single-layer GaS stacked on polar single-layer CuInP$_2$S$_6$, √3×√3/1×1 supercell, twist angle 30°, polar layer strained to match, its polarization pointing away from GaS, which is on its Cu-free side | rev-vdW-DF2 (remark: not checked against measurements) | E$_v$(GaS) − E$_v$(polar layer) 0.176 eV | top of the GaS valence band referred to the vacuum level under the polar layer -5.944 eV | E$_{CBM}$(GaS) − E$_{CBM}$(polar layer) 1.170 eV | E$_C$ of GaS relative to E$_{vac}$ on the polar-layer side of the stack -3.529 eV
GeO$_2$ on Ge(111), interface number 1 | TASK (remark: one small model of the interface; the same calculation in HSE06 missed its lab check) | VBO (VBM of Ge minus VBM of amorphous GeO$_2$) 2.88 eV | CB offset for electrons in germanium at the barrier of amorphous GeO$_2$, E$_C$(a-GeO$_2$) − E$_C$(Ge) 1.62 eV
HfSiO$_4$ on Si(001), interface 2, the lower (001) face of Si against HfSiO4 | DFT (r2SCAN) (remark: one small model of the interface; the same calculation in HSE06 missed its lab check) | VBO (VBM of Si minus VBM of amorphous HfSiO$_4$) 2.79 eV | CB offset for electrons in silicon at the barrier of amorphous HfSiO$_4$, E$_C$(a-HfSiO$_4$) − E$_C$(Si) 1.20 eV
a stack of amorphous SiO2 on monolayer MoS2, interface 2 | HSE06+D3(BJ) (remark: one small model of the interface; this method missed its lab check) | valence band offset (VBM of monolayer MoS2 less that of amorphous SiO2) 2.77 eV | conduction band offset (CBM of amorphous SiO2 less that of monolayer MoS2) 2.58 eV
amorphous Al$_2$O$_3$/amorphous InGaZn$_4$O$_7$ heterostructure, interface number 2 | HISS (remark: one small model of the interface; the same calculation in HSE06 missed its lab check) | VB offset (positive when the VBM of a-InGaZn$_4$O$_7$ lies above that of a-Al$_2$O$_3$) 0.20 eV | E$_{CBM}$(a-Al$_2$O$_3$) − E$_{CBM}$(a-InGaZn$_4$O$_7$) 2.91 eV
stack of SiO2 on Si0.75Ge0.25(001) strained to Si, interface number 1 | DFT (r2SCAN) (remark: one small model of the interface; the alloy is an ordered stand-in; the same calculation in HSE06 missed its lab check) | valence band offset, E$_{VBM}$(Si$_{0.75}$Ge$_{0.25}$) − E$_{VBM}$(a-SiO$_2$) 3.15 eV | conduction band offset (CBO) of amorphous SiO$_2$ relative to Si$_{0.75}$Ge$_{0.25}$, positive if the amorphous SiO$_2$ CBM is higher 2.64 eV
Si$_3$N$_4$ on Si(111), interface number 2 | HISS (remark: one small model of the interface; the same calculation in HSE06 missed its lab check) | VBO (VBM of Si minus VBM of amorphous Si$_3$N$_4$) 1.60 eV | CB offset for electrons in silicon at the barrier of amorphous Si$_3$N$_4$, E$_C$(a-Si$_3$N$_4$) − E$_C$(Si) 2.27 eV
monolayer GaSe-type AlS on a polar monolayer of CuInP2S6, √3×√3 on 1×1 cells, rotated by 30°, the polar layer strained to fit, the polar layer's dipole away from GaSe-type AlS, which lies on its side without the Cu | rev-vdW-DF2 (remark: not checked against measurements) | valence band offset (GaSe-type AlS's edge minus the polar layer's) 0.131 eV | valence band edge of GaSe-type AlS relative to the vacuum below the polar layer -5.945 eV | conduction band offset (GaSe-type AlS's edge minus the polar layer's) 0.701 eV | conduction band edge of GaSe-type AlS relative to the vacuum below the polar layer -3.866 eV
single-layer SnS$_2$ stacked on polar single-layer CuInP$_2$Se$_6$, (√3×√3)R30° on (1×1), polar layer strained to fit, with SnS$_2$ on its Cu-bearing face and its dipole pointing toward that face | HSE06 on r²SCAN+rVV10 geometries (remark: not checked against measurements) | E$_v$(SnS$_2$) − E$_v$(polar layer) -1.376 eV | top of the SnS$_2$ valence band referred to the vacuum level under the polar layer -7.682 eV | E$_{CBM}$(SnS$_2$) − E$_{CBM}$(polar layer) -1.383 eV | E$_C$ of SnS$_2$ relative to E$_{vac}$ on the polar-layer side of the stack -5.186 eV
stack of amorphous Al2O3 on ZnO(11-20), interface number 2 | DFT (r2SCAN) (remark: one small model of the interface; the same calculation in HSE06 missed its lab check) | valence band offset, E$_{VBM}$(ZnO) − E$_{VBM}$(a-Al$_2$O$_3$) 0.70 eV | conduction band offset (CBO) of amorphous Al$_2$O$_3$ relative to ZnO, positive if the amorphous Al$_2$O$_3$ CBM is higher 2.44 eV
single PtS$_2$ sheet on a polar monolayer Ga$_2$S$_3$ substrate of the α-In$_2$Se$_3$ structure type, cells: 1×1 on 1×1, strained to fit: polar layer, polar-layer dipole: away from PtS$_2$, contact side: sixfold (CN = 6) | rev-vdW-DF2 (remark: not checked against measurements) | E$_v$(PtS$_2$) − E$_v$(polar layer) 0.609 eV | top of the PtS$_2$ valence band referred to the vacuum level under the polar layer -4.794 eV | E$_{CBM}$(PtS$_2$) − E$_{CBM}$(polar layer) 0.483 eV | E$_C$ of PtS$_2$ relative to E$_{vac}$ on the polar-layer side of the stack -3.197 eV
amorphous HfO$_2$/amorphous SiO$_2$ heterostructure, interface number 2 | hybrid DFT (HSE06) (remark: one small model of the interface; this method missed its lab check) | VB offset (positive when the VBM of a-HfO$_2$ lies above that of a-SiO$_2$) 0.46 eV | E$_{CBM}$(a-SiO$_2$) − E$_{CBM}$(a-HfO$_2$) 1.45 eV
stack of Si3N4 on the polar faces of GaN, interface #1, Si$_3$N$_4$ in contact with the (0001) Ga face of GaN | HISS (remark: one small model of the interface; the same calculation in HSE06 missed its lab check) | valence band offset, E$_{VBM}$(GaN) − E$_{VBM}$(a-Si$_3$N$_4$) -0.43 eV | conduction band offset (CBO) of amorphous Si$_3$N$_4$ relative to GaN, positive if the amorphous Si$_3$N$_4$ CBM is higher 1.65 eV
a stack of Al2O3 on Ge(001), interface 1, the upper (001) face of Ge against Al2O3 | hybrid DFT (HSE06) (remark: one small model of the interface; this method missed its lab check) | VBO (VBM of Ge minus VBM of amorphous Al$_2$O$_3$) 2.28 eV | CB offset for electrons in germanium at the barrier of amorphous Al$_2$O$_3$, E$_C$(a-Al$_2$O$_3$) − E$_C$(Ge) 2.49 eV
single PtSe$_2$ sheet on a polar monolayer Ga$_2$S$_3$ substrate of the α-In$_2$Se$_3$ structure type, cells: 1×1 on 1×1, strained to fit: polar layer, polar-layer dipole: away from PtSe$_2$, contact side: sixfold (CN = 6) | rev-vdW-DF2 with spin-orbit coupling (remark: not checked against measurements) | E$_v$(PtSe$_2$) − E$_v$(polar layer) 1.437 eV | top of the PtSe$_2$ valence band referred to the vacuum level under the polar layer -4.408 eV
single-layer MoS$_2$ stacked on polar single-layer CuInP$_2$S$_6$, commensurate 2×2/1×1 heterobilayer, strain applied to the polar layer, whose dipole points at MoS$_2$ on its Cu side | HSE06 on r²SCAN+rVV10 geometries (remark: not checked against measurements) | E$_v$(MoS$_2$) − E$_v$(polar layer) 0.327 eV | top of the MoS$_2$ valence band referred to the vacuum level under the polar layer -6.864 eV | E$_{CBM}$(MoS$_2$) − E$_{CBM}$(polar layer) 0.073 eV | E$_C$ of MoS$_2$ relative to E$_{vac}$ on the polar-layer side of the stack -4.707 eV
stack of Al2O3 on In-terminated InAs(001), interface 2, the lower cation-terminated (001) face of InAs against Al2O3 | TASK (remark: one small model of the interface; the same calculation in HSE06 missed its lab check) | valence band offset, E$_{VBM}$(InAs) − E$_{VBM}$(a-Al$_2$O$_3$) 1.36 eV | conduction band offset (CBO) of amorphous Al$_2$O$_3$ relative to InAs, positive if the amorphous Al$_2$O$_3$ CBM is higher 4.18 eV
stack of Al2O3 on In-terminated InP(001), interface 1, the upper cation-terminated (001) face of InP against Al2O3 | DFT (r2SCAN) (remark: one small model of the interface; the same calculation in HSE06 missed its lab check) | valence band offset, E$_{VBM}$(InP) − E$_{VBM}$(a-Al$_2$O$_3$) 1.15 eV | conduction band offset (CBO) of amorphous Al$_2$O$_3$ relative to InP, positive if the amorphous Al$_2$O$_3$ CBM is higher 2.23 eV
amorphous Al$_2$O$_3$/amorphous In$_3$GaZn$_2$O$_8$ heterostructure, interface number 1 | HISS (remark: one small model of the interface; the same calculation in HSE06 missed its lab check) | VB offset (positive when the VBM of a-In$_3$GaZn$_2$O$_8$ lies above that of a-Al$_2$O$_3$) -0.09 eV | E$_{CBM}$(a-Al$_2$O$_3$) − E$_{CBM}$(a-In$_3$GaZn$_2$O$_8$) 3.41 eV
a stack of SiO2 on relaxed Si0.5Ge0.5(001), interface 2 | hybrid DFT (HSE06) (remark: one small model of the interface; the alloy is an ordered stand-in; this method missed its lab check) | valence band offset, E$_{VBM}$(Si$_{0.5}$Ge$_{0.5}$) − E$_{VBM}$(a-SiO$_2$) 4.26 eV | conduction band offset (CBO) of amorphous SiO$_2$ relative to Si$_{0.5}$Ge$_{0.5}$, positive if the amorphous SiO$_2$ CBM is higher 2.28 eV
single-layer MoS$_2$ stacked on polar single-layer CuGaP$_2$Se$_6$, commensurate 2×2 on 1×1 cell with the polar layer strained, its dipole moment away from MoS$_2$, contact on the side without Cu | r²SCAN+rVV10 (remark: not checked against measurements) | E$_v$(MoS$_2$) − E$_v$(polar layer) -0.065 eV | top of the MoS$_2$ valence band referred to the vacuum level under the polar layer -5.683 eV | E$_{CBM}$(MoS$_2$) − E$_{CBM}$(polar layer) 0.409 eV | E$_C$ of MoS$_2$ relative to E$_{vac}$ on the polar-layer side of the stack -3.957 eV
Hf$_{0.5}$Zr$_{0.5}$O$_2$/SiO$_2$/Si(001) stack, interface 1, the upper (001) face of Si against SiO2 | hybrid DFT (HSE06) (remark: one small model of the interface; this method missed its lab check) | VBO (VBM of Si minus VBM of amorphous SiO$_2$) 3.97 eV | CB offset for electrons in silicon at the barrier of amorphous SiO$_2$, E$_C$(a-SiO$_2$) − E$_C$(Si) 2.38 eV
a stack of pseudomorphic In0.5Ga0.5P on GaAs(001), interface 2 | HISS (remark: the alloy is an ordered stand-in; the same calculation in HSE06 missed its lab check) | valence band offset (VBM of GaAs less that of In0.5Ga0.5P) 0.39 eV
Al$_2$O$_3$/SiO$_2$/Si(001) stack, interface 2, the first interface of SiO2 with Al2O3 | DFT (r2SCAN) (remark: one small model of the interface; the same calculation in HSE06 missed its lab check) | VB offset (positive when the VBM of a-SiO$_2$ lies above that of a-Al$_2$O$_3$) -0.46 eV | E$_{CBM}$(a-Al$_2$O$_3$) − E$_{CBM}$(a-SiO$_2$) -1.53 eV